{"compound": "dinickel silicide (Ni2Si)", "space_group": "Pmmn, No. 59", "system": "(010) surface plane, film 5.6 angstroms in thickness", "method": "r²SCAN", "vacuum work function [eV]": 4.98, "measured": "Ni2Si (Pnma): work function = 4.9 eV"}
{"compound": "intermetallic NiSnBi", "system": "thin (11-20)-oriented layer, about 8 Å thick, orientation given in the ordered crystal's axes, with antimony in place of the outermost tin", "method": "r²SCAN", "vacuum work function [eV]": 4.34}
{"compound": "intermetallic Mg4Y3Cu2", "system": "thin (001)-oriented layer, about 8 Å thick, orientation given in the ordered crystal's axes, with lanthanum in place of the outermost yttrium", "method": "GGA-PBEsol", "vacuum work function [eV]": 2.87}
{"compound": "intermetallic PdGa (001) surface", "space_group": "P213, No. 198", "system": "film 14.6 angstroms in thickness", "method": "N12", "vacuum work function [eV]": 4.13}
{"compound": "yttrium iron palladium silicide YFePdSi2", "space_group": "I-4m2, No. 119", "system": "(100) surface plane, film 11.8 angstroms in thickness", "method": "GGA-PBEsol", "vacuum work function [eV]": 4.22}
{"compound": "AuInSn", "space_group": "F-43m", "system": "(110) surface, 7.0 Å film", "method": "SCAN+rVV10", "vacuum work function [eV]": 4.47}
{"compound": "tantalum niobium arsenide TaNb2As", "space_group": "I-4, No. 82", "system": "(110) surface plane, film 14.5 angstroms in thickness", "method": "GGA-PBEsol", "vacuum work function [eV]": 3.82}
{"compound": "manganese rhodium boride Mn2Rh6B", "space_group": "Fm-3m, No. 225", "system": "(111) surface plane, film 8.9 angstroms in thickness", "method": "r2SCAN+rVV10", "vacuum work function [eV]": 4.88}
{"compound": "intermetallic V5RhPt4 (110) surface", "space_group": "P4/mmm, No. 123", "system": "film 3.8 angstroms in thickness", "method": "HSE12s", "vacuum work function [eV]": 4.77}
{"compound": "yttrium cobalt silicide Y2CoSi2", "space_group": "C2/m, No. 12", "system": "(010) surface plane, film 6.1 angstroms in thickness", "method": "HSE06", "vacuum work function [eV]": 3.69}
{"compound": "intermetallic La3IrNi2Sn3 (10-10) surface", "space_group": "P-62m, No. 189", "system": "film 6.4 angstroms in thickness", "method": "HSE06", "vacuum work function [eV]": 2.56}
{"compound": "La6AgGa", "space_group": "I4/mmm", "system": "(100) surface, 8.0 Å film", "method": "HSE06", "vacuum work function [eV]": 2.87}
{"compound": "platinum nickel sulfide PtNiS4", "space_group": "P2/m, No. 10", "system": "nanosheet, 2 ML", "method": "rev-vdW-DF2", "vacuum work function [eV]": 5.61}
{"compound": "intermetallic RhPdBi4 (101) surface", "space_group": "P4/mmm, No. 123", "system": "film 3.9 angstroms in thickness", "method": "r2SCAN+SOC", "vacuum work function [eV]": 4.22}
{"compound": "niobium palladium sulfide Nb3PdS6", "space_group": "R-3, No. 148", "system": "(11-20) surface plane, film 11.6 angstroms in thickness", "method": "HSE12s", "vacuum work function [eV]": 5.43}
{"compound": "SrMgPd4Sn2", "space_group": "R-3m", "system": "(11-20) surface, 11.3 Å film", "method": "GGA-PBEsol", "vacuum work function [eV]": 3.99}
{"compound": "ZrPS (100) surface", "space_group": "P4/nmm, No. 129", "system": "film 8.9 angstroms in thickness", "method": "LDA", "vacuum work function [eV]": 4.56}
{"compound": "CaCu2In", "space_group": "Pmma", "system": "(001) surface, 21.5 Å film", "method": "PBEsol+D3(BJ)", "vacuum work function [eV]": 3.49}
{"compound": "barium strontium platinum germanide BaSrPtGe", "space_group": "R3m, No. 160", "system": "(11-20) surface plane, film 11.0 angstroms in thickness", "method": "LDA", "vacuum work function [eV]": 3.00}
{"compound": "zirconium titanium nitride Zr2TiN", "space_group": "P63/mmc, No. 194", "system": "(10-10) surface plane, film 11.0 angstroms in thickness", "method": "GGA-PBEsol", "vacuum work function [eV]": 3.54}
{"compound": "intermetallic Hf2CuZn6 (10-10) surface", "space_group": "P-3m1, No. 164", "system": "film 9.2 angstroms in thickness", "method": "r²SCAN", "vacuum work function [eV]": 3.94}
{"compound": "niobium boride Nb3B2", "space_group": "P4/mbm, No. 127", "system": "(101) surface plane, film 5.8 angstroms in thickness", "method": "BEEF-vdW", "vacuum work function [eV]": 3.95, "measured": "Nb3B2 (P4/mbm): work function = 3.3 eV (thermionic emission)"}
{"compound": "U2PN2 (10-11) surface", "space_group": "P-3m1, No. 164", "system": "film 11.6 angstroms in thickness", "method": "optPBE-vdW", "vacuum work function [eV]": 2.65}
{"compound": "strontium iron nitride SrFeN2", "space_group": "P21/c, No. 14", "system": "(010) surface plane, film 15.3 angstroms in thickness", "method": "r²SCAN", "vacuum work function [eV]": 2.47}